Compound & Symmetry & Case & Method & Remark & Result & experiment \\
\hline
monoclinic lanthanum metaborate (LaB3O6) & C2/c, no. 15 & temperature: 300 & Boltzmann equation in PET-MAD, on a structure that the potential relaxed and DFT didn't & - & mean lattice thermal conductivity κL at 300 K (BTE, machine learning potential) 4.39 W/mK; phonon thermal conductivity in the direction of highest conductivity at 300 K from Boltzmann transport calculations with an ML potential 8.26 W/mK; lattice thermal conductivity along the least conductive direction at 300 K (BTE, machine-learned potential) 2.22 W/mK; ratio of maximum to minimum directional lattice thermal conductivity at 300 K from the Boltzmann transport equation with a machine learning interatomic potential 3.73; average lattice thermal conductivity without isotope scattering at 300 K from the Boltzmann transport equation with a machine-learned interatomic potential 4.48 W/mK; mode-averaged relative phonon linewidth ⟨Γ/ω⟩ (MLFF + BTE, 300 K) 2.15 % & - \\
CdSnP2 & I-42d & temperature: 300 & Boltzmann equation in PET-MAD, on a structure that the potential relaxed and DFT didn't & - & mean lattice thermal conductivity κL at 300 K (BTE, machine learning potential) 17.75 W/mK; phonon thermal conductivity in the direction of highest conductivity at 300 K from Boltzmann transport calculations with an ML potential 18.08 W/mK; lattice thermal conductivity along the least conductive direction at 300 K (BTE, machine-learned potential) 17.59 W/mK; ratio of maximum to minimum directional lattice thermal conductivity at 300 K from the Boltzmann transport equation with a machine learning interatomic potential 1.03; average lattice thermal conductivity without isotope scattering at 300 K from the Boltzmann transport equation with a machine-learned interatomic potential 18.60 W/mK; mode-averaged relative phonon linewidth ⟨Γ/ω⟩ (MLFF + BTE, 300 K) 0.54 % & thermal conductivity = 14 W/(m K) (chalcopyrite, 300 K) \\
rhombohedral CuIrO2 & R-3m, no. 166 & temperature: 300 & Boltzmann equation in PET-MAD, on a structure that the potential relaxed and DFT didn't & - & mean lattice thermal conductivity κL at 300 K (BTE, machine learning potential) 20.18 W/mK; phonon thermal conductivity in the direction of highest conductivity at 300 K from Boltzmann transport calculations with an ML potential 20.53 W/mK; lattice thermal conductivity along the least conductive direction at 300 K (BTE, machine-learned potential) 19.48 W/mK; ratio of maximum to minimum directional lattice thermal conductivity at 300 K from the Boltzmann transport equation with a machine learning interatomic potential 1.05; average lattice thermal conductivity without isotope scattering at 300 K from the Boltzmann transport equation with a machine-learned interatomic potential 20.68 W/mK; mode-averaged relative phonon linewidth ⟨Γ/ω⟩ (MLFF + BTE, 300 K) 3.64 % & - \\
orthorhombic PtSbAs & Pca21, no. 29 & temperature: 300 & Boltzmann equation in PET-MAD, on a structure that the potential relaxed and DFT didn't & - & mean lattice thermal conductivity κL at 300 K (BTE, machine learning potential) 15.63 W/mK; phonon thermal conductivity in the direction of highest conductivity at 300 K from Boltzmann transport calculations with an ML potential 15.79 W/mK; lattice thermal conductivity along the least conductive direction at 300 K (BTE, machine-learned potential) 15.35 W/mK; ratio of maximum to minimum directional lattice thermal conductivity at 300 K from the Boltzmann transport equation with a machine learning interatomic potential 1.03; average lattice thermal conductivity without isotope scattering at 300 K from the Boltzmann transport equation with a machine-learned interatomic potential 15.75 W/mK; mode-averaged relative phonon linewidth ⟨Γ/ω⟩ (MLFF + BTE, 300 K) 0.33 % & - \\
LuVO4 & I41/amd & temperature: 300, grain: 50 & Boltzmann equation in PET-MAD, on a structure that the potential relaxed and DFT didn't & - & mean lattice thermal conductivity κL at 300 K (BTE, machine learning potential) 6.63 W/mK; phonon thermal conductivity in the direction of highest conductivity at 300 K from Boltzmann transport calculations with an ML potential 8.35 W/mK; lattice thermal conductivity along the least conductive direction at 300 K (BTE, machine-learned potential) 5.77 W/mK; ratio of maximum to minimum directional lattice thermal conductivity at 300 K from the Boltzmann transport equation with a machine learning interatomic potential 1.45; average lattice thermal conductivity without isotope scattering at 300 K from the Boltzmann transport equation with a machine-learned interatomic potential 6.63 W/mK; mode-averaged relative phonon linewidth ⟨Γ/ω⟩ (MLFF + BTE, 300 K) 2.21 % & thermal conductivity = 7.5 W/(m K) (single crystal, along a, undoped, approximate literature average) \\
tetragonal silver aluminum telluride (AgAlTe2) & I-42d, no. 122 & temperature: 300 & Boltzmann equation in PET-MAD, on a structure that the potential relaxed and DFT didn't & - & mean lattice thermal conductivity κL at 300 K (BTE, machine learning potential) 2.39 W/mK; phonon thermal conductivity in the direction of highest conductivity at 300 K from Boltzmann transport calculations with an ML potential 2.44 W/mK; lattice thermal conductivity along the least conductive direction at 300 K (BTE, machine-learned potential) 2.29 W/mK; ratio of maximum to minimum directional lattice thermal conductivity at 300 K from the Boltzmann transport equation with a machine learning interatomic potential 1.07; average lattice thermal conductivity without isotope scattering at 300 K from the Boltzmann transport equation with a machine-learned interatomic potential 2.41 W/mK; mode-averaged relative phonon linewidth ⟨Γ/ω⟩ (MLFF + BTE, 300 K) 1.79 % & - \\
hexagonal CsGdO2 & P63/mmc, no. 194 & temperature: 300 & Boltzmann equation in PET-OMat, on a structure that the potential relaxed and DFT didn't & - & mean lattice thermal conductivity κL at 300 K (BTE, machine learning potential) 3.96 W/mK; phonon thermal conductivity in the direction of highest conductivity at 300 K from Boltzmann transport calculations with an ML potential 4.63 W/mK; lattice thermal conductivity along the least conductive direction at 300 K (BTE, machine-learned potential) 2.62 W/mK; ratio of maximum to minimum directional lattice thermal conductivity at 300 K from the Boltzmann transport equation with a machine learning interatomic potential 1.77; average lattice thermal conductivity without isotope scattering at 300 K from the Boltzmann transport equation with a machine-learned interatomic potential 3.97 W/mK; mode-averaged relative phonon linewidth ⟨Γ/ω⟩ (MLFF + BTE, 300 K) 3.98 % & - \\
rhombohedral Cs8Pb7GeO12 & R3, no. 146 & temperature: 300 & Boltzmann equation in PET-MAD, on a structure that the potential relaxed and DFT didn't & - & mean lattice thermal conductivity κL at 300 K (BTE, machine learning potential) 0.72 W/mK; phonon thermal conductivity in the direction of highest conductivity at 300 K from Boltzmann transport calculations with an ML potential 0.73 W/mK; lattice thermal conductivity along the least conductive direction at 300 K (BTE, machine-learned potential) 0.72 W/mK; ratio of maximum to minimum directional lattice thermal conductivity at 300 K from the Boltzmann transport equation with a machine learning interatomic potential 1.01; average lattice thermal conductivity without isotope scattering at 300 K from the Boltzmann transport equation with a machine-learned interatomic potential 0.72 W/mK; mode-averaged relative phonon linewidth ⟨Γ/ω⟩ (MLFF + BTE, 300 K) 6.14 % & - \\
monoclinic ordered FeGa2.5Al0.5 & P21, no. 4 & temperature: 300 & Boltzmann equation in PET-MAD, on a structure that the potential relaxed and DFT didn't & - & mean lattice thermal conductivity κL at 300 K (BTE, machine learning potential) 4.02 W/mK; phonon thermal conductivity in the direction of highest conductivity at 300 K from Boltzmann transport calculations with an ML potential 4.18 W/mK; lattice thermal conductivity along the least conductive direction at 300 K (BTE, machine-learned potential) 3.78 W/mK; ratio of maximum to minimum directional lattice thermal conductivity at 300 K from the Boltzmann transport equation with a machine learning interatomic potential 1.11; average lattice thermal conductivity without isotope scattering at 300 K from the Boltzmann transport equation with a machine-learned interatomic potential 4.05 W/mK; mode-averaged relative phonon linewidth ⟨Γ/ω⟩ (MLFF + BTE, 300 K) 1.32 % & - \\
orthorhombic Sn2GeTeSe2 & Pnma, no. 62 & temperature: 300 & Boltzmann equation in PET-MAD, on a structure that the potential relaxed and DFT didn't & - & mean lattice thermal conductivity κL at 300 K (BTE, machine learning potential) 1.58 W/mK; phonon thermal conductivity in the direction of highest conductivity at 300 K from Boltzmann transport calculations with an ML potential 3.27 W/mK; lattice thermal conductivity along the least conductive direction at 300 K (BTE, machine-learned potential) 0.39 W/mK; ratio of maximum to minimum directional lattice thermal conductivity at 300 K from the Boltzmann transport equation with a machine learning interatomic potential 8.47; average lattice thermal conductivity without isotope scattering at 300 K from the Boltzmann transport equation with a machine-learned interatomic potential 1.61 W/mK; mode-averaged relative phonon linewidth ⟨Γ/ω⟩ (MLFF + BTE, 300 K) 1.72 % & - \\
tetragonal ordered Hg0.5Cd0.25Zn0.25Se & I-42m, no. 121 & temperature: 300 & Boltzmann equation in PET-MAD, on a structure that the potential relaxed and DFT didn't & - & mean lattice thermal conductivity κL at 300 K (BTE, machine learning potential) 0.69 W/mK; phonon thermal conductivity in the direction of highest conductivity at 300 K from Boltzmann transport calculations with an ML potential 0.83 W/mK; lattice thermal conductivity along the least conductive direction at 300 K (BTE, machine-learned potential) 0.42 W/mK; ratio of maximum to minimum directional lattice thermal conductivity at 300 K from the Boltzmann transport equation with a machine learning interatomic potential 1.96; average lattice thermal conductivity without isotope scattering at 300 K from the Boltzmann transport equation with a machine-learned interatomic potential 0.69 W/mK; mode-averaged relative phonon linewidth ⟨Γ/ω⟩ (MLFF + BTE, 300 K) 6.35 % & - \\
tetragonal ZnIn2SnP4 & P-42m, no. 111 & temperature: 300 & Boltzmann equation in PET-MAD, on a structure that the potential relaxed and DFT didn't & - & mean lattice thermal conductivity κL at 300 K (BTE, machine learning potential) 41.13 W/mK; phonon thermal conductivity in the direction of highest conductivity at 300 K from Boltzmann transport calculations with an ML potential 42.53 W/mK; lattice thermal conductivity along the least conductive direction at 300 K (BTE, machine-learned potential) 40.44 W/mK; ratio of maximum to minimum directional lattice thermal conductivity at 300 K from the Boltzmann transport equation with a machine learning interatomic potential 1.05; average lattice thermal conductivity without isotope scattering at 300 K from the Boltzmann transport equation with a machine-learned interatomic potential 44.06 W/mK; mode-averaged relative phonon linewidth ⟨Γ/ω⟩ (MLFF + BTE, 300 K) 0.38 % & - \\
NaSrVSiO6 & F-43m & temperature: 300, grain: 20 & Boltzmann equation in PET-MAD, on a structure that the potential relaxed and DFT didn't & - & mean lattice thermal conductivity κL at 300 K (BTE, machine learning potential) 6.18 W/mK; phonon thermal conductivity in the direction of highest conductivity at 300 K from Boltzmann transport calculations with an ML potential 6.18 W/mK; lattice thermal conductivity along the least conductive direction at 300 K (BTE, machine-learned potential) 6.18 W/mK; ratio of maximum to minimum directional lattice thermal conductivity at 300 K from the Boltzmann transport equation with a machine learning interatomic potential 1.00; average lattice thermal conductivity without isotope scattering at 300 K from the Boltzmann transport equation with a machine-learned interatomic potential 6.27 W/mK; mode-averaged relative phonon linewidth ⟨Γ/ω⟩ (MLFF + BTE, 300 K) 3.61 % & - \\
rhombohedral KTiO2 & R-3m, no. 166 & temperature: 300 & Boltzmann equation in PET-MAD, on a structure that the potential relaxed and DFT didn't & - & mean lattice thermal conductivity κL at 300 K (BTE, machine learning potential) 7.01 W/mK; phonon thermal conductivity in the direction of highest conductivity at 300 K from Boltzmann transport calculations with an ML potential 7.08 W/mK; lattice thermal conductivity along the least conductive direction at 300 K (BTE, machine-learned potential) 6.87 W/mK; ratio of maximum to minimum directional lattice thermal conductivity at 300 K from the Boltzmann transport equation with a machine learning interatomic potential 1.03; average lattice thermal conductivity without isotope scattering at 300 K from the Boltzmann transport equation with a machine-learned interatomic potential 7.06 W/mK; mode-averaged relative phonon linewidth ⟨Γ/ω⟩ (MLFF + BTE, 300 K) 4.75 % & - \\
rhombohedral Ag3Cu3Cd3Sb4S12 & R3, no. 146 & temperature: 300 & Boltzmann equation in PET-MAD, on a structure that the potential relaxed and DFT didn't & - & mean lattice thermal conductivity κL at 300 K (BTE, machine learning potential) 0.49 W/mK; phonon thermal conductivity in the direction of highest conductivity at 300 K from Boltzmann transport calculations with an ML potential 0.52 W/mK; lattice thermal conductivity along the least conductive direction at 300 K (BTE, machine-learned potential) 0.48 W/mK; ratio of maximum to minimum directional lattice thermal conductivity at 300 K from the Boltzmann transport equation with a machine learning interatomic potential 1.08; average lattice thermal conductivity without isotope scattering at 300 K from the Boltzmann transport equation with a machine-learned interatomic potential 0.50 W/mK; mode-averaged relative phonon linewidth ⟨Γ/ω⟩ (MLFF + BTE, 300 K) 5.04 % & - \\
orthorhombic RbAgCaTe2 & Cmc21, no. 36 & temperature: 300 & Boltzmann equation in PET-MAD, on a structure that the potential relaxed and DFT didn't & - & mean lattice thermal conductivity κL at 300 K (BTE, machine learning potential) 0.54 W/mK; phonon thermal conductivity in the direction of highest conductivity at 300 K from Boltzmann transport calculations with an ML potential 0.69 W/mK; lattice thermal conductivity along the least conductive direction at 300 K (BTE, machine-learned potential) 0.37 W/mK; ratio of maximum to minimum directional lattice thermal conductivity at 300 K from the Boltzmann transport equation with a machine learning interatomic potential 1.88; average lattice thermal conductivity without isotope scattering at 300 K from the Boltzmann transport equation with a machine-learned interatomic potential 0.54 W/mK; mode-averaged relative phonon linewidth ⟨Γ/ω⟩ (MLFF + BTE, 300 K) 6.28 % & - \\
triclinic K2LiP9 & P1, no. 1 & temperature: 300 & Boltzmann equation in PET-MAD, on a structure that the potential relaxed and DFT didn't & - & mean lattice thermal conductivity κL at 300 K (BTE, machine learning potential) 0.25 W/mK; average lattice thermal conductivity without isotope scattering at 300 K from the Boltzmann transport equation with a machine-learned interatomic potential 0.25 W/mK; mode-averaged relative phonon linewidth ⟨Γ/ω⟩ (MLFF + BTE, 300 K) 7.39 %; MLIP-BTE fraction of phonon thermal conductivity arising from intermode tunneling at 300 K 60.48 %; four-phonon scattering fraction for heat-carrying phonons at 300 K (BTE, MLIP) 16.6 %; κ-weighted median phonon MFP (MLIP, BTE, 300 K) 4.9 nm & - \\
monoclinic BiSc3Mo2O12 & P2/c, no. 13 & temperature: 300 & Boltzmann equation in PET-MAD, on a structure that the potential relaxed and DFT didn't & - & mean lattice thermal conductivity κL at 300 K (BTE, machine learning potential) 1.66 W/mK; phonon thermal conductivity in the direction of highest conductivity at 300 K from Boltzmann transport calculations with an ML potential 2.03 W/mK; lattice thermal conductivity along the least conductive direction at 300 K (BTE, machine-learned potential) 1.37 W/mK; ratio of maximum to minimum directional lattice thermal conductivity at 300 K from the Boltzmann transport equation with a machine learning interatomic potential 1.48; average lattice thermal conductivity without isotope scattering at 300 K from the Boltzmann transport equation with a machine-learned interatomic potential 1.67 W/mK; mode-averaged relative phonon linewidth ⟨Γ/ω⟩ (MLFF + BTE, 300 K) 4.28 % & - \\
tetragonal MgZn2O3 & I-4m2, no. 119 & temperature: 300 & Boltzmann equation in PET-MAD, on a structure that the potential relaxed and DFT didn't & - & mean lattice thermal conductivity κL at 300 K (BTE, machine learning potential) 35.84 W/mK; phonon thermal conductivity in the direction of highest conductivity at 300 K from Boltzmann transport calculations with an ML potential 40.06 W/mK; lattice thermal conductivity along the least conductive direction at 300 K (BTE, machine-learned potential) 27.39 W/mK; ratio of maximum to minimum directional lattice thermal conductivity at 300 K from the Boltzmann transport equation with a machine learning interatomic potential 1.46; average lattice thermal conductivity without isotope scattering at 300 K from the Boltzmann transport equation with a machine-learned interatomic potential 38.78 W/mK; mode-averaged relative phonon linewidth ⟨Γ/ω⟩ (MLFF + BTE, 300 K) 0.83 % & - \\
rhombohedral sodium ferrite (NaFeO2) & R-3m, no. 166 & temperature: 300 & Boltzmann equation in PET-OMat, on a structure that the potential relaxed and DFT didn't & - & mean lattice thermal conductivity κL at 300 K (BTE, machine learning potential) 10.88 W/mK; phonon thermal conductivity in the direction of highest conductivity at 300 K from Boltzmann transport calculations with an ML potential 13.21 W/mK; lattice thermal conductivity along the least conductive direction at 300 K (BTE, machine-learned potential) 6.20 W/mK; ratio of maximum to minimum directional lattice thermal conductivity at 300 K from the Boltzmann transport equation with a machine learning interatomic potential 2.13; average lattice thermal conductivity without isotope scattering at 300 K from the Boltzmann transport equation with a machine-learned interatomic potential 10.90 W/mK; mode-averaged relative phonon linewidth ⟨Γ/ω⟩ (MLFF + BTE, 300 K) 2.42 % & - \\
hexagonal lithium niobite (LiNbO2) & P63/mmc, no. 194 & temperature: 300, grain: 20 & Boltzmann equation in PET-MAD, on a structure that the potential relaxed and DFT didn't & - & mean lattice thermal conductivity κL at 300 K (BTE, machine learning potential) 13.46 W/mK; phonon thermal conductivity in the direction of highest conductivity at 300 K from Boltzmann transport calculations with an ML potential 17.83 W/mK; lattice thermal conductivity along the least conductive direction at 300 K (BTE, machine-learned potential) 4.71 W/mK; ratio of maximum to minimum directional lattice thermal conductivity at 300 K from the Boltzmann transport equation with a machine learning interatomic potential 3.79; average lattice thermal conductivity without isotope scattering at 300 K from the Boltzmann transport equation with a machine-learned interatomic potential 13.54 W/mK; mode-averaged relative phonon linewidth ⟨Γ/ω⟩ (MLFF + BTE, 300 K) 2.19 % & - \\
rhombohedral MgHf3Pt3CuSn3Sb & R3m, no. 160 & temperature: 300 & Boltzmann equation in PET-MAD, on a structure that the potential relaxed and DFT didn't & - & mean lattice thermal conductivity κL at 300 K (BTE, machine learning potential) 6.07 W/mK; phonon thermal conductivity in the direction of highest conductivity at 300 K from Boltzmann transport calculations with an ML potential 7.09 W/mK; lattice thermal conductivity along the least conductive direction at 300 K (BTE, machine-learned potential) 4.03 W/mK; ratio of maximum to minimum directional lattice thermal conductivity at 300 K from the Boltzmann transport equation with a machine learning interatomic potential 1.76; average lattice thermal conductivity without isotope scattering at 300 K from the Boltzmann transport equation with a machine-learned interatomic potential 6.12 W/mK; mode-averaged relative phonon linewidth ⟨Γ/ω⟩ (MLFF + BTE, 300 K) 0.75 % & - \\
CrBO3 & R-3c & temperature: 300 & Boltzmann equation in PET-OMat, on a structure that the potential relaxed and DFT didn't & without scattering by spins & mean lattice thermal conductivity κL at 300 K (BTE, machine learning potential) 49.15 W/mK; phonon thermal conductivity in the direction of highest conductivity at 300 K from Boltzmann transport calculations with an ML potential 49.40 W/mK; lattice thermal conductivity along the least conductive direction at 300 K (BTE, machine-learned potential) 48.67 W/mK; ratio of maximum to minimum directional lattice thermal conductivity at 300 K from the Boltzmann transport equation with a machine learning interatomic potential 1.01; average lattice thermal conductivity without isotope scattering at 300 K from the Boltzmann transport equation with a machine-learned interatomic potential 50.22 W/mK; phonon thermal conductivity along a at 300 K from the BTE with MLIP force constants 49.40 W/mK & - \\
AlTi(BO3)2 & R-3 & temperature: 300 & Boltzmann equation in PET-OMat, on a structure that the potential relaxed and DFT didn't & without scattering by spins & mean lattice thermal conductivity κL at 300 K (BTE, machine learning potential) 20.13 W/mK; phonon thermal conductivity in the direction of highest conductivity at 300 K from Boltzmann transport calculations with an ML potential 20.47 W/mK; lattice thermal conductivity along the least conductive direction at 300 K (BTE, machine-learned potential) 19.44 W/mK; ratio of maximum to minimum directional lattice thermal conductivity at 300 K from the Boltzmann transport equation with a machine learning interatomic potential 1.05; average lattice thermal conductivity without isotope scattering at 300 K from the Boltzmann transport equation with a machine-learned interatomic potential 20.46 W/mK; phonon thermal conductivity along a at 300 K from the BTE with MLIP force constants 20.47 W/mK & - \\